- a-Sn₀.₄₇In₀.₄₄W₀.₀₉O₁.₈₇: r2SCAN+rVV10 (remark: a learned potential made the glass) phonon heat capacity C_v(100 K) in the harmonic approximation 0.157 kJ/(kg K), phonon heat capacity C_v(150 K) in the harmonic approximation 0.229 kJ/(kg K), phonon heat capacity C_v(200 K) in the harmonic approximation 0.285 kJ/(kg K), phonon heat capacity C_v(250 K) in the harmonic approximation 0.327 kJ/(kg K), phonon heat capacity C_v(300 K) in the harmonic approximation 0.358 kJ/(kg K), phonon heat capacity C_v(400 K) in the harmonic approximation 0.397 kJ/(kg K)